Computed values

Cu3K2RbAs2 (#166) / DD-PBE0+SOC / computed band gap E_g: 2.1 eV
ordered ZnGa1.5Al0.5O4 (#166) / GGA-PBEsol / average volume per atom: 10 Å³/atom
ordered Cs0.5Rb0.5CaBi (#99) / mBEEF (remark: doubtful: it includes the strain energy of another functional's geometry) / formation energy: -0.8 eV/atom
Zn3CaSe3Te (#160) / GGA-PBEsol / formation energy: -0.8 eV/atom
Ga4RhLaSi2 (#123) / HSE / electronic DOS in a window of about ±0.2 eV centered on the Fermi energy: 0.253 states/eV per atom
Mo3RuCN (Imm2), +1% uniaxial strain along [100] / r²SCAN / average volume per atom: 12 Å³/atom
In2Au4SbP (I4/mmm) / SCAN+rVV10 / formation energy: -0.1 eV/atom
Al3Fe8 (#166), spin-polarized, FM / GGA-PBEsol / electronic DOS in a window of about ±0.4 eV centered on the Fermi energy: 0.831 states/eV per atom / spin polarization ratio near the Fermi energy: -20.18 % / largest single-site spin moment (m_max): 2.335 Bohr magnetons